Calculated properties

With HSE06, we obtain for a sheet of MoTe2 [P63mc] (2 layers) a VBM depth below vacuum of 5.23 eV. Experiment gives MoTe2 (P63/mmc) an ionisation energy of 4.9 eV ((0001) face, photoemission).
With r2SCAN+D3(BJ), we obtain for tetragonal ordered InP0.25As0.5Sb0.25 [I-42m] a calculated minimum direct band gap of 0.277 eV.
Calculations on Y substituting for Ca in orthorhombic CaTiO3 [Pnma] (1 in 8) with MS1 (remark: doubtful: it includes the strain energy of another functional's geometry) yield a substitution energy E_sub of -0.84 eV.
Calculations on a (001) slab of thenardite-type Cd2SiO4 (5.9 Å thin film) with HSE06 yield a surface formation energy of 0.81 J/m².
Calculations on orthorhombic strontium lanthanum oxide (SrLa2O4) [Cmcm] with HSE06 yield a calculated largest spacing between adjacent energy levels near the Fermi level of 4.070 eV and a calculated E_LUMO − E_HOMO of 4.070 eV.
With PET-OMat-S (machine-learned potential), we obtain for a neutral niobium monovacancy (15-fold site) in orthorhombic niobium gallium carbide (Nb3GaC) [Cmcm] (30-atom supercell, referenced to the pure elements) an energy of formation of 3.42 eV.
Calculations on selenium on the tellurium site (site 2 of 2) in monoclinic Cu2CdSnSTe3 [Cm] (1 out of 12) with HSE06 yield a substitution energy E_sub of -0.29 eV.
With PBEsol, we obtain for monoclinic lithium calcium bromide (Li2CaBr4) [C2/m] an electron effective mass m* of 0.36 mₑ.
With SOGGA, we obtain for yttrium on the barium site in orthorhombic BaHOI [Pnma] (1 out of 8) (remark: doubtful: it includes the strain energy of another functional's geometry) a substitution energy E_sub of 1.71 eV.
Calculations on hexagonal TiMoS2Te2 [P-6m2] with r2SCAN+rVV10 yield a density of electronic states g(E) within roughly 0.4 eV on either side of the Fermi level of 0.602 states/eV per atom, a spin polarisation of the electronic states near the Fermi level of 8.56 % and a maximum atom-resolved spin moment of 0.115 Bohr magnetons.
Calculations on scandium on the yttrium site (16-fold site) in monoclinic Y3Ru3Ga8 intermetallic [C2/m] (1 out of 6) with HISS yield a density of electronic states g(E) within roughly 0.4 eV on either side of the Fermi level of 0.357 states/eV per atom.
With PET-MAD-S 1.6 (machine-learned potential), we obtain for orthorhombic ordered HfTa2Si1.5Ge0.5 [Amm2] a formation enthalpy of -0.64 eV per atom.
With PBEsol, we obtain for samarium on the yttrium site in monoclinic Y2C3N6 [C2/m] (1 out of 6) a substitution energy E_sub of 1.14 eV.
Calculations on a neutral sodium monovacancy in tetragonal sodium aluminum silicide (NaAlSi) [P4/nmm] (24-atom supercell, referenced to the pure elements) with MS2 (remark: doubtful: it includes the strain energy of another functional's geometry) yield an energy of formation of 1.17 eV.
Calculations on a (010) slab of orthorhombic CoPt3Ni3 intermetallic [Imm2] (9.0 Å thin film) with LDA yield a calculated band-gap energy of 0.00 eV.
With PBEsol+SOC, we obtain for L12 TiCo3 [Pm-3m] a total magnetic moment per atom of 0.66 Bohr magnetons per atom.